At the DFT (r2SCAN) level, NiTa24S49 [Cm] shows a bulk modulus of 39 GPa.

According to DFT (r2SCAN), Heusler AlCo2Ti has a bulk modulus of 173 GPa.

According to DFT (r2SCAN), IrTa2W17 [P4/nmm, No. 129] has a bulk modulus of 305 GPa.

According to DFT (r2SCAN), Pd2PtSe3 [P42/mbc] has a bulk modulus of 109 GPa.

According to DFT (r2SCAN), Hf6N8Sc [Fm-3m, No. 225] has a bulk modulus of 254 GPa.

According to DFT (r2SCAN), Rb2Hf5TaN9 [Cm] has a bulk modulus of 118 GPa.

At the DFT (r2SCAN) level, N32Si15Tc [R-3, No. 148] shows a bulk modulus of 343 GPa.

At the DFT (r2SCAN) level, Co3Ga4Ni4Zn [P4/mmm, No. 123] shows a bulk modulus of 174 GPa.

At the DFT (r2SCAN) level, AlTc2Ti [Fm-3m, No. 225] shows a bulk modulus of 209 GPa.

According to r²SCAN+U, manganese(II) phosphate [P2_1/c, No. 14] has a bulk modulus of 90 GPa.

According to r²SCAN+rVV10, GaAlN2 [I-42d] has a bulk modulus of 206 GPa.

According to r²SCAN+rVV10, Cd5Mg2Sb2Te4 [C2/c, No. 15] has a bulk modulus of 40 GPa.

According to DFT (r2SCAN), Ba2WO2N2 [P21/c] has a bulk modulus of 67 GPa.

At the r²SCAN+rVV10 level, BaO2Y [P6_3/mmc, No. 194] shows a bulk modulus of 94 GPa.

At the r²SCAN+rVV10 level, GaTe4Y5 [I4/m, No. 87] shows a bulk modulus of 64 GPa.

At the DFT (r2SCAN) level, Ir3P3Pt5 [I4_1md, No. 109] shows a bulk modulus of 259 GPa.

According to DFT (r2SCAN), Ca10H4O26Ti9 [Pm, No. 6] has a bulk modulus of 130 GPa.

According to r²SCAN+rVV10, Bi2S4Si [Ccce, No. 68] has a bulk modulus of 43 GPa.

According to DFT (r2SCAN), Bi2Nb3S6 [P6_3/mcm, No. 193] has a bulk modulus of 73 GPa.

According to DFT (r2SCAN), tetragonal CuO4Rh2 has a bulk modulus of 176 GPa.

At the DFT (r2SCAN) level, CsHf2N3 [Cmc2_1, No. 36] shows a bulk modulus of 126 GPa.

According to DFT (r2SCAN), Mg15SnTe16 [I-43m, No. 217] has a bulk modulus of 36 GPa.

At the r²SCAN+rVV10 level, Ag2GeS3 [Cmc21] shows a bulk modulus of 58 GPa.

According to DFT (r2SCAN), chalcopyrite zinc tin nitride [I-42d, No. 122] has a bulk modulus of 152 GPa.

According to DFT (r2SCAN), In3N2Zr7 [Cmmm, No. 65] has a bulk modulus of 131 GPa.

According to DFT (r2SCAN), Ag2NiSe4Ta [P-42m, No. 111] has a bulk modulus of 26 GPa.

At the DFT (r2SCAN) level, GeN4Si6 [P2_1, No. 4] shows a bulk modulus of 132 GPa.

According to DFT (r2SCAN), AgRbS2TeZr [P2_1/m, No. 11] has a bulk modulus of 33 GPa.

At the r²SCAN+rVV10 level, Rb4Ta5W10N20 [Amm2] shows a bulk modulus of 225 GPa.

At the r²SCAN+rVV10 level, BiLa3Te3 [P2_13, No. 198] shows a bulk modulus of 55 GPa.

At the DFT (r2SCAN) level, BeGa2N4Si [Pna2_1, No. 33] shows a bulk modulus of 214 GPa.

At the r²SCAN+rVV10 level, SrCaNCl [R3m] shows a bulk modulus of 61 GPa.